Simulation summary

We ran DD-PBE0 on HSE06 geometries on an iron–lithium defect pair (FeGa–LiGa) in wurtzite GaN in No. 186 (charge -2, spin 5/2, about Cs symmetry, nucleus: Fe with 4 N at 1.88 to 2.02 Å, part of the defect and with the most spin) (remark: transition-metal guests' couplings missed their lab check; the orbital term is left out, and may be large) and found that its ⁵⁷Fe Fermi contact coupling is -13.2 MHz and its iron-57 axial hyperfine constant (A∥ − A_iso)/2 is -0.21 MHz.